Simulation summary

When NaLi3Be2S4 [Cm] (at 8 GPa) is calculated with PBEsol, the V/N is 13.5 Å³/atom.